Al6Ga6MgTb4 (space group Im-3m) by DFT (r2SCAN) -> bulk modulus K 78 GPa